## otherwise H-covered Si(001)-2×1, reaction Al(CH3)3(g) → Al(CH3)2* + CH3* (dissociative adsorption) at the two atoms of one dimer (bare Si and bare Si), 2.36 nm² cell
HSE06-D3(BJ)//r2SCAN+rVV10 with a ωB97M-V cluster correction results
remark: not checked against measurements
initial-state adsorption energy ΔE_ads (negative if energetically favourable): -0.84 eV
reaction energy relative to the separated reactants: -2.75 eV

## H-precovered 4H-SiC(0001) surface with bilayer steps, bare only where the reaction needs open sites, reaction SiH2Cl2(g) → SiH2Cl* + Cl* (dissociative adsorption; SiH2Cl goes to the C atom and Cl to the Si atom) at an atom of a step's edge and a top atom bonded to it (bare C and bare Si), 2.62 nm² simulation cell
ωB97M-V//r2SCAN+rVV10 results
remark: not checked against measurements
binding energy before reaction (negative if bound): -0.47 eV
reaction energy relative to the separated reactants: -2.99 eV

## α-AlF3(01-12) with one extra AlF3 formula unit, ligand transfer F* + Si(CH3)4 → CH3* + SiF(CH3)3, which hands CH3 to the added Al atom (originally bonded to 5 F), in-plane supercell area: 1.92 nm2
RPBE//r2SCAN+rVV10 results
remark: not checked against measurements
initial-state adsorption energy E_ads (negative values indicate binding): 0.17 eV
reaction energy to the adsorbed products, referenced to the separated reactants, excluding desorption: -0.19 eV
energy of reaction from isolated reactants to desorbed products, with the surface in its most stable structure found: 0.13 eV

## H-terminated Si(001)-(2×1), reaction BCl3(g) + H* → BCl2* + HCl(g) (exchange with a surface group; the two bonds swap partners) at a surface Ge atom next to Ge, 2.36 nm² simulation cell
ωB97M-V//r2SCAN+rVV10 results
remark: not checked against measurements
binding energy before reaction (negative if bound): -0.32 eV
reaction energy after desorption of the gaseous product, relative to the separated reactants: 0.48 eV
reaction energy to the adsorbed product state, referenced to the separated reactants, before desorption: 0.31 eV
desorption energy of the gaseous product: 0.18 eV

## bare W(110) surface, reaction WF6 → WF5* + F* (dissociative adsorption), 1.13 nm² simulation cell
r2SCAN+rVV10 results
remark: not checked against measurements
binding energy before reaction (negative if bound): -2.19 eV
reaction energy relative to the separated reactants: -3.70 eV
energy of the product at the best site found, relative to the separated reactants: -3.77 eV

## bare rutile SnO2(110), ligand transfer O* + SOCl2 → O-SOCl* + Cl*, which hands Cl to a top Sn atom (originally bonded to 5 O), 1.29 nm² cell
ωB97M-V//r2SCAN+rVV10 results
remark: not checked against measurements; sensitive to the slab's thickness
initial-state adsorption energy E_ads (negative values indicate binding): -1.02 eV
reaction energy from the separated reactants to the product: -3.25 eV

## SiO2(101) (α-cristobalite, 4.9 F/nm²), etch step (*O)SiF3 + CF2(g) → SiF3-CF2-*O (CF2 inserting into the Si-O back bond; once the site has reacted with 2 HF), lateral cell size: 1.63 nm²
r2SCAN+rVV10 results
remark: not checked against measurements
binding energy of the reactant to the surface (negative if bound): -0.51 eV
reaction energy from separated reactants to product: -1.01 eV

## β-Si3N4(0001) slab capped with 6.0 NH2/nm² and 6.0 NH/nm², etch step (*N)HfF3 + H2O(g) → *NH + HfF3(OH)(g) (H2O breaking the last Hf-N back bond; once the site has reacted with 2 HF; Hf in place of the reacting Si atom; the site also has a dative bond to *NH2), lateral cell size: 1.50 nm²
HSE06-D3(BJ)//r2SCAN+rVV10 with a ωB97M-V cluster correction results
remark: not checked against measurements
binding energy of the reactant to the surface (negative if bound): -0.47 eV
relative energy of the separated products (separated reactants = 0): 1.17 eV
E(adsorbed products) − E(separated reactants): -0.83 eV
desorption energy of the gas-phase product: 1.99 eV